amorphous SiO2/amorphous InGaZnO4 heterostructure, In atom (bonded to 5 O at 2.09 to 2.20 Å; 0.9 Å into the amorphous InGaZnO4 from the interface) in a stack | HSE06 (remark: one small model of the interface) | q_IAO(In) in the ground state 1.26 e
trigonal tellurium (space group #152), Na at an interstitial site, chemical potentials referenced to the elemental phases | rev-vdW-DF2 with HSE06 band edges (remark: an unsure finite-size correction; a lower state may be missing; not checked against measurements) | formation energy for EF in the middle of the band gap -0.52 eV | stable charge state q at midgap EF 1 e
AlBr adsorbed on Al3Sc(111) exposing both Al and Sc atoms | detailed balance with unit sticking on RPBE//rev-vdW-DF2 (remark: the same calculation in rev-vdW-DF2 missed its lab check on binding energies) | log₁₀ of the desorption rate coefficient in s⁻¹ at 200 °C -2.6 | log₁₀ of the desorption rate coefficient in s⁻¹ at 300 °C 0.6 | log₁₀ of the desorption rate coefficient in s⁻¹ at 400 °C 2.8
amorphous HfO2 with 6.7 OH per nm², reaction O-H* + HfCp2Cl2 → O-Hf(C5H5)2Cl* + HCl (HfCp2Cl2 = dichlorobis(cyclopentadienyl)hafnium) at a full inhibitor layer of (dimethylamino)trimethylsilane (bound by SiMe3(NMe2) + H* → SiC3H9* + C2H7N; 2.5 per nm²), less one molecule per cell,, 1.19 nm² cell, gas at 10 Pa | transition-state theory on HSE06-D3(BJ)//r2SCAN+rVV10 (remark: not checked against measurements; from a constrained structure, not a true saddle; one patch of a glass that a learned potential made; with estimated vibrations) | log10(r_net / s⁻¹) per site at 150 °C, competing reactions neglected -4.2 | log10(r_net / s⁻¹) per site at 250 °C, competing reactions neglected -2.6 | log10(r_net / s⁻¹) per site at 350 °C, competing reactions neglected -2.2
surface reaction MoOCl3(ads) + AlH2(ads) → AlH2Cl(ads) + MoOCl2(ads) on Mo(110) | optB88-vdW//rev-vdW-DF2 (remark: this method puts whole depositions too far uphill) | reaction energy relative to isolated adsorbed species, without coadsorbate interactions -0.20 eV
CH3CH2CH2CH3 adsorbed on the Rh (111) facet | detailed balance with unit sticking on r2SCAN+rVV10//rev-vdW-DF2 (remark: the same calculation in rev-vdW-DF2 missed its lab check on binding energies; the slab's lower magnetic state isn't used) | log₁₀ of the desorption rate coefficient in s⁻¹ at 200 °C 7.8 | log₁₀ of the desorption rate coefficient in s⁻¹ at 300 °C 9.1 | log₁₀ of the desorption rate coefficient in s⁻¹ at 400 °C 10.0
gaseous RuCp(allyl)(CO)⁻, rearranged, anion of: (allyl)(carbonyl)(cyclopentadienyl)ruthenium | ωB97M-V//ωB97X-D3(BJ) (remark: the ion is at best metastable) | multiplicity of the electronic ground state 2
zinc blende Al0.67Sc0.33N with La on 4.17% of the cation sites, stress-free, one quasi-random Al30Sc16La2N48 cell | r2SCAN (remark: not checked against measurements) | a-axis lattice constant 4.586 Å
interstitial Al atom in phosphosilicate glass with P/Si ratio 1/8, charge state q = 0, lowest-energy site per supercell, averaged over supercells | r2SCAN+rVV10 on r2SCAN geometries (remark: not checked against measurements; the glass is a bond-switching model; charge or spin leaves the guest in some cells) | insertion energy relative to bulk Al -1.62 eV | incorporation energy relative to an isolated Al atom -5.36 eV
moly disilicide (space group #139), C11b structure, uniaxial tension along [110], all other stress components relaxed | r2SCAN (remark: past the first instability in r2SCAN) | true tensile stress at 12.5% strain 34.8 GPa | true tensile stress at 15% strain 37.6 GPa | true tensile stress at 17.5% strain 39.4 GPa | true tensile stress at 20% strain 40.3 GPa | true tensile stress at 22.5% strain 40.4 GPa | true tensile stress at 25% strain 39.8 GPa
hydrogen-passivated Si(100)-2×1 surface with a single H on every dimer atom, C atom (in C4H9O; bonded to 2 H and 2 C; one of 2 alike) of reacted butanal (turned into C4H9O (with H from the slab, on Si)), θ = 0.85 nm⁻² | HSE06 ΔSCF on r2SCAN+rVV10 geometries (remark: not checked against measurements; other products may be lower) | core-level C 1s binding-energy shift (relative to C bonded to 2 H and 2 C in gaseous butanal, 1.52 and 1.52 Å from its heavy neighbours) -1.67 eV
Au5 cluster on W(110), most stable configuration found, no reaction with the surface | r2SCAN+rVV10 (remark: this method missed its lab check) | binding energy per atom relative to isolated adatoms (positive = bound) 0.05 eV | formation energy per atom relative to the bulk metal -0.44 eV | cluster binding energy per atom with respect to atoms in vacuum (> 0 if bound) 4.25 eV | ΔE of fission into supported clusters of size 3 and 2 0.10 eV
clean Ru(0001) versus NH2/NH3-terminated AlN(0001) (3:1 ratio, all topmost Al atoms capped), initial uptake of bis(ethylcyclopentadienyl)ruthenium after the inhibitor aniline (100 Pa; a layer with a one-molecule gap in each cell wherever it stays), precursor gas at 10 Pa | transition-state theory on rev-vdW-DF2//r2SCAN+rVV10 (no better than guessing on published processes) (remark: this method missed its lab check on sticking probabilities; first steps on ideal surfaces, not a film's selectivity; this approach missed its lab check on selectivity; uptake on AlN may be too low; uptake on Ru(0001) may be too high) | log10[uptake rate on Ru(0001) / uptake rate on AlN] at 150 °C 37.0 | log10[uptake rate on Ru(0001) / uptake rate on AlN] at 250 °C 30.8 | log10[uptake rate on Ru(0001) / uptake rate on AlN] at 350 °C 26.5
gas-phase dissociative electron attachment e⁻ + PbMe2 → PbMe + CH3⁻ | CCSD(T)//ωB97X-D3(BJ) (remark: not checked against measurements) | thermochemical threshold at 0 K 1.83 eV
P21/c Hf0.5Zr0.5O2 with 3.12% of the cations replaced by Mg, charge-balanced by O vacancies at 1.56% site concentration, -2% biaxial strain relative to the polar phase's (111) plane, lowest-energy orientation for this phase, one Zr16Hf15MgO63 SQS cell | r2SCAN+rVV10 (remark: the monoclinic phase is strongly distorted) | V/N_cation 34.35 Å3 | average in-plane stress (positive = tensile, negative = compressive) -2.1 GPa
the aqueous cleavage of the Zn-O bond of Zn(OH)(H2O)2-OIn(OH)2(H2O) (a cluster model of an oxide of In, Ga, Zn or Sn, such as IGZO or ITO) by oxalic acid, 3 further explicit waters, etchant at 1 mol/L, a path on which the metal first binds the new group | ωB97M-V/SMD//B3LYP-D4 (remark: this method missed its lab check; includes the metal's uptake of water; the metal may hold too few waters; forms with a further bridge, which can be much lower, were left out) | Gibbs free energy of the reactant complex relative to the separated reactants at 25 °C -55.3 kJ/mol | Gibbs free energy of the first transition state (Zn-O bond formation) relative to the separated reactants at 25 °C -50.9 kJ/mol | Gibbs free energy at 25 °C of intermediate Int1 (after the metal binds a new ligand other than water, before bond cleavage) referenced to the infinitely separated reactants -75.9 kJ/mol | Gibbs free energy of the second intermediate (bond intact, new non-water ligand on the metal) relative to the separated reactants at 25 °C -101.6 kJ/mol | G(product complex) − G(separated reactants) at 25 °C -69.6 kJ/mol
P21/c ZrO2 with 6.25% of the cations replaced by In, charge-balanced by O vacancies at 1.56% site concentration, +2% biaxial strain relative to the polar phase's (001) plane, lowest-energy orientation for this phase, one Zr30In2O63 SQS cell | r2SCAN (remark: not checked against measurements) | shortest pseudocubic lattice parameter 5.172 Å | middle pseudocubic lattice parameter 5.182 Å | long-axis lattice parameter of the pseudocubic cell 5.391 Å
amorphous SiOCN (hydrogen content 11 at.%, cell composition Si40O40N18C10H14), one triplet O2 molecule, at one cell's bottleneck, in a ring of 9 Si, 2 C, 4 N and 3 O atoms, centred 1.97 Å from the nearest atom of the undisturbed glass, closest contact O to H 2.37 Å | transition-state theory on r2SCAN+rVV10 (remark: not checked against measurements; the glass is a bond-switching model; the search can miss sites where the gas takes an electron or reacts; uncertain by an order of magnitude or more; a real film may be far more permeable) | log10 of that cell's dilute-gas permeability in mol/(m s Pa) at 25 °C -28.2 | log10 of that cell's dilute-gas permeability in mol/(m s Pa) at 200 °C -23.3 | log10 of that cell's dilute-gas permeability in mol/(m s Pa) at 400 °C -20.8
F-doped silicon oxide (SiOF) with 7 at.% F (amorphous Si36F8O68 model), reaction Si-O + HCl → Si-Cl + H-O of one molecule with one Si-O bond, at one 1.59 Å bond picked as typical, with the attacked Si bonded to 1 F and 3 O, and the leaving O to 2 Si at an angle of 153° to the bond | r2SCAN+rVV10 (remark: the glass is a bond-switching model; the attacked bond doesn't fully break) | zero-point contribution to the energy of reaction (referenced to the isolated molecule and pristine glass) 0.15 eV
amorphous In-Ga-Zn oxide (In:Ga:Zn = 2:1:1), In atom (bonded to 5 O; 3.36 Å from the defect) at interstitial H (charge +1; as a hydroxyl; nearest metals Zn at 2.3 Å, In at 2.6 Å, In at 2.7 Å, In at 2.9 Å and In at 2.9 Å) | r2SCAN (remark: not checked against measurements; a learned potential made the glass; without the cell's charged background, about 0.2 eV higher per unit of positive charge; with the core hole its sign may differ) | initial-state In 1s core-level binding energy shift relative to the In average in the defect-free film 0.29 eV | initial-state ΔBE(In 1s) vs. the same atom without the defect -0.01 eV
wurtzite GaN alloyed with B at 8.33% of the cation sites, (0001) growth plane, 0% biaxial strain, disorder represented by a single quasi-random Ga44B4N48 supercell | HSE06 on r2SCAN+rVV10 geometries (remark: this method missed its lab check) | theoretical band gap (counting any defect levels) 3.49 eV
gas-phase ion-pair formation e⁻ + NMe3 → NMe2⁺ + CH3⁻ + e⁻, parent molecule: trimethylamine | CCSD(T)//ωB97X-D3(BJ) (remark: not checked against measurements; a ground state's spin is unsure; the ion is taken intact, though it has a lower isomer) | thermochemical threshold at 0 K 12.19 eV
gallium monophosphide (space group #216), (111) ESF, periodic images 50 Å apart | HSE06 on r2SCAN geometries | theoretical BGN 0.020 eV | valence-band offset relative to the perfect crystal (positive when the edge is higher) 0.020 eV | ΔEc relative to the perfect crystal (positive = higher in energy) 0.000 eV | theoretical bandgap of the fault-free crystal 2.258 eV
gas-phase ligand exchange between SiHCl3 and AlI3 to form SiCl3I and AlHI2 | r2SCAN-D4//ωB97X-D3(BJ) (remark: not checked against measurements) | enthalpy barrier at 298 K with respect to the free reactants on the singlet potential energy surface 83.5 kJ/mol